Simulation summary

| Compound | Symmetry | Functional | Result | experimental value |
|---|---|---|---|---|
| Rb₂Na₂Sn₂Sb₂BrCl | R3m | r²SCAN | crystal density 4.01 g/cm3; E_compound − E_competing phases 33 meV atom⁻¹; cohesive energy Ec 2.80 eV atom⁻¹ | - |
| Y2Sc2Te3Se2S2 | P2/m | r²SCAN | crystal density 4.48 g/cm3; E_compound − E_competing phases 64 meV atom⁻¹; cohesive energy Ec 4.85 eV atom⁻¹ | - |
| Hf₂NbHgB₄ | R3̄m | r²SCAN | crystal density 11.60 g/cm3; cohesive energy Ec 6.31 eV atom⁻¹; D(EF) 0.26 per eV per atom | - |
| Ag₃NiCoMnO₆ | C2 | r2SCAN+U | crystal density 7.15 g/cm3; E_compound − E_competing phases -6 meV atom⁻¹ | - |
| TiO₂-II | - | r2SCAN+rVV10 | crystal density 4.35 g/cm3; E_compound − E_competing phases -148 meV atom⁻¹; cohesive energy Ec 6.92 eV atom⁻¹ | density = 4.39 g/cm³ (srilankite); TiO2 (rutile, P42/mnm): cohesive energy = 6.6 eV per atom |
| raspite (PbWO4) | P21/c | r²SCAN | crystal density 8.31 g/cm3; E_compound − E_competing phases -62 meV atom⁻¹; cohesive energy Ec 5.77 eV atom⁻¹ | density = 8.47 g/cm³ (raspite) |
| LaAg8In4 | I4/mcm | r²SCAN | crystal density 8.72 g/cm3; E_compound − E_competing phases 47 meV atom⁻¹; cohesive energy Ec 2.96 eV atom⁻¹; D(EF) 0.45 per eV per atom | - |
| BaMgSi | P4/nmm | r²SCAN | crystal density 3.71 g/cm3; E_compound − E_competing phases -98 meV atom⁻¹; cohesive energy Ec 3.28 eV atom⁻¹; D(EF) 0.08 per eV per atom | density = 3.81 g/cm³ (anti-PbFCl type, directly measured density) |